Simulation summary

bismuth scandium oxide (BiScO3) (R3c)
functional: HSE06 hybrid DFT
computed band gap: 4.46 eV

CaPb2SnTe4 (R-3m), temperature: 900, bands: hse06, carriers: electrons, doping: 19
functional: AMSET without the carriers' screening of phonons (r2SCAN's bands fitted to HSE06's, with spin-orbit coupling)
AMSET-predicted Seebeck coefficient α at 900 K for 10¹⁹ cm⁻³ electron doping: -223 μV/K
maximum n-type power factor at 900 K (AMSET): 4.7 μW/(cm K²)
maximum n-type power factor along the best axis at 900 K (AMSET): 4.2 μW/(cm K²)
thermoelectric power factor (PF) anisotropy ratio, best/worst axis, with electron doping optimised for the best axis (AMSET, T = 900 K): 12.6
ZT at optimal n-type doping (T = 900 K, assumed κL): 0.23

In2Lu4O9 (P-3c1)
functional: r2SCAN meta-GGA
electronic dielectric permittivity εel (r2SCAN meta-GGA): 4.11

Al2B2O7Sr (P6322)
functional: r2SCAN meta-GGA
computed minimum direct band gap: 5.31 eV